- HfO2/SiO2 on Si0.75Ge0.25(001) strained to Si, Si atom (bonded to 1 H at 1.55 Å, 2 Si at 2.36 to 2.38 Å and 1 P at 2.37 Å; bonded to the added H and P; 1.3 Å into the Si0.75Ge0.25 from the Si0.75Ge0.25/SiO2 interface at the channel's upper face) at P on Si's site with added H (charge 0; 1.9 Å into the Si0.75Ge0.25 from the Si0.75Ge0.25/SiO2 interface at the channel's upper face) in a stack: HSE06 ΔSCF (remark: atoms' shifts narrowly missed their lab check; one small model of the interface; the alloy is an ordered stand-in; the frozen core made Si's shifts 12% too large in test molecules) Si 2p core-level shift relative to the mean binding energy inside defect-free Si₀.₇₅Ge₀.₂₅ 0.33 eV
- SiO₂/Si(110), Si atom (bonded to 3 Si at 2.35 to 2.39 Å and 1 As at 2.45 Å; bonded to the added As; 0.9 Å into the Si from the interface) at a Si dangling bond (backed by two O and one Si) with As in place of the Si (charge 0; 1.5 Å into the amorphous SiO2 from the interface) in a stack: PBEsol ΔSCF on HSE06 geometries (remark: atoms' shifts narrowly missed their lab check; one small model of the interface; the frozen core made Si's shifts 12% too large in test molecules) Si 2p core-level shift relative to the mean binding energy inside defect-free Si -0.09 eV, ΔE_init(Si 2p) relative to the mean binding energy inside the defect-free Si -0.17 eV, screening contribution to the Si 2p binding-energy shift with respect to the average inside the silicon without the defect 0.08 eV
- nitrided SiO2 on 4H-SiC(11-20), Si atom (bonded to 1 H at 1.80 Å and 4 C at 1.89 to 1.93 Å; bonded to the added H; 5.3 Å into the 4H-SiC from the interface) at interstitial H (charge -1; 6.8 Å into the 4H-SiC from the interface) in a stack: PBEsol ΔSCF on HSE06 geometries (remark: atoms' shifts narrowly missed their lab check; one small model of the interface; the frozen core made Si's shifts 12% too large in test molecules) Si 2p binding energy shift with respect to the same atom without the defect -0.52 eV, Si 2p initial-state shift referenced to the same atom without the defect -0.47 eV, final-state term of ΔEB(Si 2p) relative to the same atom in the defect-free model -0.05 eV
- HfO₂/SiO₂/Si(001) stack with La doping in the dielectric, Si atom (bonded to 1 P at 2.33 Å and 3 Si at 2.35 to 2.37 Å; bonded to the added P; 1.8 Å into the Si from the Si/SiO2 interface at the channel's lower face) at a Si dangling bond (backed by two Si and one O) with P in place of the Si (charge 0; 0.3 Å into the Si from the Si/SiO2 interface at the channel's lower face) in a stack: HSE06 ΔSCF (remark: atoms' shifts narrowly missed their lab check; one small model of the interface; the frozen core made Si's shifts 12% too large in test molecules) Si 2p core-level shift relative to the mean binding energy inside defect-free Si 0.03 eV
- Si₀.₇₅Ge₀.₂₅(001)/SiO₂ heterostructure with the Si₀.₇₅Ge₀.₂₅ epitaxially strained to Si, Si atom (bonded to 3 O at 1.61 to 1.65 Å and 1 Si at 2.52 Å; 1.3 Å from the defect's centre; 5.6 Å into the amorphous SiO2 from the other interface) at an O vacancy (charge 0; 5.6 Å into the amorphous SiO2 from the interface) in a stack: PBEsol ΔSCF on HSE06 geometries (remark: atoms' shifts narrowly missed their lab check; one small model of the interface; the alloy is an ordered stand-in; the frozen core made Si's shifts 12% too large in test molecules; includes this model's interface dipole) Si 2p core-level shift relative to the mean binding energy inside defect-free Si₀.₇₅Ge₀.₂₅ 3.40 eV, Si 2p binding energy shift due to initial-state effects, relative to the line averaged over the Si₀.₇₅Ge₀.₂₅ interior before the defect is introduced 1.61 eV, core-hole relaxation part of the Si 2p chemical shift with respect to the mean line inside the defect-free Si₀.₇₅Ge₀.₂₅ 1.79 eV
- o-phase Hf₀.₅Zr₀.₅O₂(100) on an amorphous SiO₂ layer, Si atom (bonded to 4 O at 1.56 to 1.66 Å; 3.5 Å from the defect's centre; 0.9 Å into the amorphous SiO2 from the interface) at an O vacancy with 2 Al in place of Hf and Zr beside it (charge +2; 1.2 Å into the orthorhombic Hf0.5Zr0.5O2 from the interface) in a stack: PBEsol ΔSCF on HSE06 geometries (remark: atoms' shifts narrowly missed their lab check; one small model of the interface; the alloy is an ordered stand-in; the frozen core made Si's shifts 12% too large in test molecules) Si 2p chemical shift from the average binding energy in the bulk-like region of the amorphous SiO₂ in the absence of the defect 0.41 eV, initial-state contribution to the Si 2p core-level shift relative to the mean line position inside defect-free amorphous SiO₂ 0.82 eV, final-state contribution to the Si 2p core-level shift relative to the mean line inside defect-free amorphous SiO₂ -0.41 eV
- monoclinic HfO2(001) on amorphous SiO2, Si atom (bonded to 1 H at 1.48 Å and 4 O at 1.67 to 1.76 Å; bonded to the added H; 4.7 Å into the amorphous SiO2 from the interface) at interstitial H (charge -1; 4.7 Å into the amorphous SiO2 from the interface) in a stack: r²SCAN ΔSCF on HSE06 geometries (remark: atoms' shifts narrowly missed their lab check; one small model of the interface; the frozen core made Si's shifts 12% too large in test molecules) Si 2p binding energy shift with respect to the same atom without the defect -2.21 eV